DFT results

Task: estimate the LAK on r2SCAN geometries result for an H atom (neighbours In at 2.03 Å (which has 5 O), In at 2.07 Å (5 O), In at 2.35 Å (4 O); nearest O at 2.64 and 2.70 Å) at an O vacancy holding one H (charge +1; as H on metal; the missing O was bonded to 3 In; nearest metals In at 2.0 Å, In at 2.2 Å, In at 2.3 Å, Ga at 3.2 Å and Zn at 3.6 Å) in low-density a-InGaZnO4 (ρ = 4.75 g/cm³) (remark: such values missed their lab check, which had only other elements; a learned potential made the glass).
Answer: quadrupole coupling C_Q of ²H 0.030 MHz and field-gradient asymmetry η 0.45